Calculated properties

PBE0-D3(BJ)/SMD//B3LYP-D4 predicts that the aqueous cleavage of the Si-C bond of Si(OH)2F-CH3 (a cluster model of a low-k organosilicate) by NH2O⁻ (3 further explicit waters, etchant at 1 mol/L, an alternative to the lowest path found, associative path) (remark: this method missed its lab check) has a Gibbs free energy barrier at 25 °C (largest rise from the reactants or any preceding minimum) of 148.6 kJ mol⁻¹.
PBEsol on rescaled r2SCAN geometries predicts that the Si-O complex (substitutional Si and off-center substitutional O on two Ir sites) in Ir (#225) (separated by 2.97 Å, their lattice sites by 2.72 Å, 1 host atom adjacent to both, 3 Ir around O, 108-site supercell) (remark: the same calculation in r2SCAN missed its lab check on indium's pairs in Cu and Ag; may include binding to the vacancy beside O; the interaction reaches far, so further shells and periodic images may matter) has a pair binding energy (positive when binding is favorable) of 0.259 eV.
RPBE-D3//r2SCAN+rVV10 predicts that SiH3(NMe2) adsorbed on bare tetragonal SrTiO3(001), TiO2-ended (not dissociated, surface concentration 0.83E14 cm-2) (remark: not checked against measurements; the real surface's reconstruction is left out) has a ΔE_ads (negative means binding) of -1.93 eV.
r2SCAN+rVV10//rev-vdW-DF2 gives (CH3)2NNH2 adsorbed on the (111) surface of rhodium precovered with 1.3 hfac per nm² (1.57 nm² cell, hfac: hexafluoroacetylacetonate) (remark: the same calculation in rev-vdW-DF2 missed its lab check on clean surfaces; the slab's lower magnetic state isn't used; the clean surface's cell may differ in width) an adsorption energy relative to that on the clean surface (positive = destabilized) of -0.47 eV.
LAK with a full core hole on r2SCAN geometries gives an O atom (neighbours Ga at 1.90 Å (which has 4 O), Ga at 1.98 Å (5 O), In at 2.20 Å (5 O), In at 2.23 Å (5 O); 2.24 Å from the defect) at an O vacancy (charge +2; the missing O was bonded to 3 In; nearest metals In at 1.9 Å, In at 2.3 Å, In at 2.3 Å, Ga at 3.0 Å and Ga at 3.5 Å) in amorphous InGaZnO4 (cooled at 3 K/ps) (1 eV broadening, energy scale calibrated to ZnO's measured peak) (remark: not checked against measurements; a learned potential made the glass) an O K-edge absorption cross section at the 1st of 2 peaks of 1.14 Mb and an absolute height of the 2nd of 2 peaks in the oxygen K-edge absorption spectrum of 0.88 Mb.
DFT-PBEsol gives perovskite CaTiO3 with 3 Nd for Ca and 3 Al for Ti in 8 formula units (one quasi-random cell, stress-free, space group P1, pseudocubic axes a ≤ b ≤ c) (remark: not checked against measurements; the perovskite cell's tilts and polarity may come from its cation order) a mean interoctahedral B–X–B bond angle of 157.2 deg and a largest departure of a unit-cell angle from 90° of 0.4 deg.
DFT-r2SCAN gives the recoil ejection of Cl from the surface of p(2×2)-reconstructed Ge(100) slab (initially adsorbate-free, tilted dimers) with HCl added at an areal density of 1.6 nm⁻² (PKA: outermost Cl with 1 Cl–Ge bond to the surface, direction: outward normal, cell: 1.28 nm², temperature: 0 K) (remark: this method missed its lab check on differences between elements' cohesive energies) an unrelaxed removal energy of neutral Cl (all atoms fixed) of 3.64 eV.
DFT-r2SCAN gives an O atom (bonded to 3 Ga; 2.67 Å from the defect) at an O vacancy holding one H (charge +1; as H on metal; the missing O was bonded to 3 Ga; nearest metals Ga at 1.7 Å, Ga at 2.1 Å, Ga at 2.3 Å, Ga at 3.3 Å and Ga at 3.3 Å) in Ga2O3 (amorphous) (remark: not checked against measurements; a learned potential made the glass; without the cell's charged background, about 0.2 eV higher per unit of positive charge; with the core hole its sign may differ) an initial-state O 1s binding energy relative to the average for oxygen in the defect-free film of 0.09 eV and an initial-state oxygen 1s core-electron binding energy minus that of the same atom without the defect of 0.17 eV.